Calculated properties

- TiPdS4 in P2/m, on the lattice of HfPdS4: rVV10 mean NN distance 2.464 Å, average of the 6 shortest interatomic distances from the Ti site 2.480 Å
- PbCaHfSnO6 in F-43m: MACE-MPA-0+D3(BJ) (machine-learned potential) formation energy from the elements -2.57 eV per atom
- In2GeSiO7 in Cm: MACE-MPA-0 (machine-learned potential) (remark: without LO-TO splitting) highest phonon wavenumber at q = 0 (without LO–TO splitting) 1009 cm⁻¹
- Na2BaMgP2O8 in P-3m1: GGA-PBEsol lowest zone-center optical phonon frequency (negative if imaginary) -107.6 cm⁻¹, average electronic part of the relative permittivity 2.840, long-wavelength index of refraction (isotropic average) 1.685, birefringence (n_e − n_o) -0.008
- cinnabar cadmium telluride in P3121, on the lattice of HgTe: PET-MAD-S 1.6 (machine-learned potential) (remark: doubtful) arithmetic mean of the Voigt and Reuss shear moduli 15.03 GPa, VRH-averaged elastic modulus E 39.27 GPa, elastic constant C11 50.66 GPa, elastic constant C12 19.36 GPa, elastic constant C13 27.59 GPa, elastic constant C33 55.72 GPa [measured: unstrained CdTe (F-43m): shear modulus 14.2 GPa; unstrained CdTe (zincblende, F-43m): Young's modulus 37 GPa]
- PbSn4Te5 in I4/mmm, +2% uniaxial strain along [100]: GGA-PBEsol V/N 31.8 Å³/atom
- NbWHf2Ge8 in Pmmm: PBE+rVV10L V/N 16.9 Å³/atom
- InAl2Sb3 in Cm, Cm order with 44% unlike pairs: revPBE (remark: doubtful: it includes the strain energy of another functional's geometry) total energy with respect to the Cm configuration with 50% unlike-atom pairs 4.871 meV/atom
- ZnHgTe2 in P3m1, on the lattice of CdHgTe2: DFT-LDA arithmetic mean of the Voigt and Reuss shear moduli 17.67 GPa, VRH-averaged elastic modulus E 44.13 GPa, elastic constant C11 52.32 GPa, elastic constant C12 19.36 GPa, elastic constant C13 13.39 GPa, elastic constant C33 67.23 GPa
- PdSi (palladium monosilicide) in P63/mmc: r²SCAN bulk modulus K 160 GPa
- In4Sb3As in P3m1, on the lattice of Ga4Sb3As: GGA-PBE mean NN distance 2.623 Å, average of the 4 shortest interatomic distances from the In site 2.645 Å
- rock salt lanthanum arsenide: DFT-LDA (remark: doubtful) average DOS within approximately ±0.2 eV of the Fermi level 0.113 states/eV per atom